Computed values

HSE06 hybrid DFT gives substitutional nitrogen (N_O) near the interface in an amorphous HfO2-on-SiO2 stack, both layers amorphous (1.3 Å into the amorphous HfO2 from interface 1, at a site bonded to 3 Hf, Fermi level at the VBM of amorphous HfO2, against N2 molecules and O2 molecules) (remark: one site in one model; includes a wider rearrangement of the stack; not checked against measurements) a formation energy (q = +2) of 0.78 eV.
HISS gives an O vacancy near the interface of amorphous HfO2 on monolayer WSe2 (2.0 Å into the amorphous HfO2 from interface 1, at a site bonded to 3 Hf, Fermi level at the VBM of monolayer WSe2, against O2 molecules) (remark: one site in one model; the defect moves or rebonds away from this site; includes a wider rearrangement of the stack; a lower structure may be missing; not checked against measurements) a formation energy (q = +2) of 3.02 eV.
r2SCAN meta-GGA gives the Si vacancy near the interface of a SiO2 layer on 4H-SiC(1-100) (1.9 Å into the 4H-SiC from interface 1, at a site bonded to 4 C, Fermi level at the VBM of 4H-SiC, against Si) (remark: one site in one model; not checked against measurements) a formation energy (q = -1) of 8.40 eV, a formation energy (q = -2) of 10.44 eV, a formation energy (q = -3) of 13.11 eV and a formation energy (q = -4) of 16.38 eV.
HSE06 hybrid DFT predicts that amorphous indium zinc oxide (In:Zn = 2:1 in atomic ratio) with interstitial chlorine (where at net charge -1 it sits as a chloride ion forming a 2.40 Å Cl–Zn bond plus 2.62 Å and 2.68 Å Cl–In bonds, electron chemical potential at the CBM, referred to (1/2)Cl2) (remark: a learned potential made the glass; not checked against measurements; one site in one model; includes a lasting rearrangement of the glass) has a defect formation energy, q = -1 of -0.34 eV.
HSE06 hybrid DFT predicts that an Al vacancy near the interface of Si3N4 on polar Al0.25Ga0.75N surfaces (5.8 Å into the Al0.25Ga0.75N from interface 1, the metal face, (0001), of Al0.25Ga0.75N against Si3N4, at a site bonded to 4 N, Fermi level at the VBM of Al0.25Ga0.75N, against fcc Al) (remark: one site in one model; a broken-symmetry spin state; a hybrid's energy for a metal is a doubtful reference; not checked against measurements) has a formation energy (q = +1) of 8.88 eV.
HISS predicts that N on O's site near the interface of amorphous SiO2 on amorphous InGaZnO4 (1.3 Å into the amorphous SiO2 from interface 1, at a site bonded to 2 Si + 1 Zn, Fermi level at the VBM of amorphous InGaZnO4, against N2 molecules and O2 molecules) (remark: one site in one model; not checked against measurements) has a formation energy (q = +1) of 3.88 eV, a formation energy (q = 0) of 5.23 eV and a formation energy (q = -1) of 7.70 eV.
RPBE//rev-vdW-DF2 predicts that CH3N(CH3)CH2CHN(CH3)CH3 adsorbed on the Co/Si-terminated CoSi2(110) surface (remark: the same calculation in rev-vdW-DF2 missed its lab check) has an energy of formation from CH4(g), NH3(g) and H2(g) of 7.42 eV.
r2SCAN meta-GGA gives a near-interfacial K_i defect in the SiO2-on-Si(001) structure (model #2) (0.4 Å into the amorphous SiO2 from interface 1, bonded to 6 O at charge +1, Fermi level at the VBM of Si, against bcc K) (remark: one site in one model; not checked against measurements) a formation energy (q = +1) of -2.04 eV.
RPBE//rev-vdW-DF2 predicts that CH3CH2C on the Al-terminated (110) surface of D0₂₃ ZrAl3 (remark: the same calculation in rev-vdW-DF2 missed its lab check) has an E_f (vs. CH4(g), H2(g)) of 3.35 eV.
HISS predicts that substitutional aluminum (Al_Ga) near the interface in an amorphous Al2O3-on-InGa3Zn2O8 stack, both layers amorphous (2.1 Å into the amorphous InGa3Zn2O8 from interface 1, at a site bonded to 4 O, Fermi level at the VBM of amorphous InGa3Zn2O8, against fcc Al and α-Ga) (remark: one site in one model; a hybrid's energy for a metal is a doubtful reference; not checked against measurements) has a formation energy (q = 0) of -2.87 eV.
RPBE//rev-vdW-DF2 gives atomic H coadsorbed with 12.6 preadsorbed Si atoms per nm² on Ru(0001) (supercell area of 1.59 nm²) (remark: the same calculation in rev-vdW-DF2 missed its lab check on clean surfaces; an adsorbed state may be short-lived; the layer has a lower arrangement that the search missed; the search may have missed a lower arrangement of the layer) a H2(g)-referenced formation energy of -0.45 eV.
HSE06 hybrid DFT gives V_Al near the interface of coherently strained Al0.25Ga0.75N on GaN(0001) (1.0 Å into the Al0.25Ga0.75N from interface 2, the N face, (000-1), of GaN against Al0.25Ga0.75N, at a site bonded to 4 N, Fermi level at the VBM of GaN, against fcc Al) (remark: one site in one model; a broken-symmetry spin state; a hybrid's energy for a metal is a doubtful reference; not checked against measurements) a formation energy (q = +1) of 9.04 eV.